Calculated properties

[rev-vdW-DF2] SnO in Pmn21: total energy with respect to the Cmc21 structure = -39.29 meV atom⁻¹